First-principles data

fcc elemental tantalum
functional: MACE-MPA-0 (machine-learned potential)
remark: doubtful: the cell is unstable against strain in DFT
C11: 85.88 GPa
C12: 230.7 GPa
C44: -9.09 GPa

TaGe (F-43m)
functional: PBE
remark: doubtful: the cell is unstable against strain in DFT
C11: 98.22 GPa
C12: 84.74 GPa
C44: -11.30 GPa

RuTiSr2O6 (I4/m)
functional: MACE-MPA-0 (machine-learned potential)
C11: 236.1 GPa
C12: 107.1 GPa
C13: 117.5 GPa
C33: 257.6 GPa
C44: -97.97 GPa

TiZrPbCaO6 (P4mm)
functional: MACE-MPA-0 (machine-learned potential)
C11: 214.4 GPa
C12: 86.90 GPa
C13: 79.01 GPa
C33: 65.12 GPa
C44: -29.23 GPa

AlCuNi (F-43m)
functional: PET-OMat-S (machine-learned potential)
C11: 114.1 GPa
C12: 117.8 GPa
C44: -0.27 GPa

Ag2ClF (P4/mmm)
functional: PET-MAD-S 1.6 (machine-learned potential)
C11: 57.71 GPa
C12: 56.50 GPa
C13: 44.13 GPa
C33: 109.4 GPa
C44: -1.52 GPa

NiCo (Pm-3m)
functional: MACE-MPA-0 (machine-learned potential)
remark: doubtful: the cell is unstable against strain in DFT
C11: 165.6 GPa
C12: 226.0 GPa
C44: 158.7 GPa

mercury monoxide (HgO) (F-43m)
functional: PBEsol
remark: doubtful: the cell is unstable against strain in DFT
C11: 95.41 GPa
C12: 95.69 GPa
C44: -8.49 GPa

CdCuSSe (R3m)
functional: SevenNet-0 (machine-learned potential)
C11: -139.6 GPa
C12: 275.2 GPa
C13: 56.11 GPa
C33: 107.7 GPa
C44: 9.88 GPa
maximum zone-centre phonon frequency ω_max of the modelled cell: 199.6 1/cm

Sc2AlLaO6 (P-3m1)
functional: MACE-MPA-0 (machine-learned potential)
C11: 158.2 GPa
C12: 160.2 GPa
C13: 89.36 GPa
C33: 204.1 GPa
C44: 74.05 GPa

InBN2 (R3m)
functional: PBE
remark: doubtful: the cell is unstable against strain in DFT
C11: -940.7 GPa
C12: 1267 GPa
C13: 102.1 GPa
C33: 503.5 GPa
C44: 20.54 GPa

GaGeInO4 (R3m)
functional: r²SCAN
remark: doubtful: the cell is unstable against strain in DFT
C11: 160.0 GPa
C12: 83.53 GPa
C13: 61.34 GPa
C33: 80.63 GPa
C44: -53.88 GPa

Sn2HgMg2S5 (I4/mmm)
functional: SevenNet-0 (machine-learned potential)
C11: 95.64 GPa
C12: 48.14 GPa
C13: 34.58 GPa
C33: 90.48 GPa
C44: -14.32 GPa

Al2ScBAs4 (P3m1)
functional: PET-MAD-S 1.6 (machine-learned potential)
C11: 109.4 GPa
C12: 40.14 GPa
C13: 45.61 GPa
C33: 173.0 GPa
C44: -414.6 GPa

divanadium nitride (V2N) (P42/mnm)
functional: MACE-MPA-0 (machine-learned potential)
C11: 301.8 GPa
C12: 332.8 GPa
C13: 191.8 GPa
C33: 409.6 GPa
C44: 124.2 GPa

germanium (Ge) (I4/mmm)
functional: GFN1-xTB (tight binding)
C11: 119.9 GPa
C12: 50.72 GPa
C13: 115.5 GPa
C33: 137.7 GPa
C44: -21.54 GPa